Computed values

- orthorhombic bismuth scandate in Pnma: HSE06 theoretical electronic band gap 4.0 eV